Computed values

[PET-OMat-S (machine-learned potential)] BaPd2Ga in Pmmn, neutral Pd vacancy, 32-atom cell, from the pure elements: energy of formation = 1.2 eV
[PBEsol] Zr2ZnN in Cmcm: θD^el = 464.9 K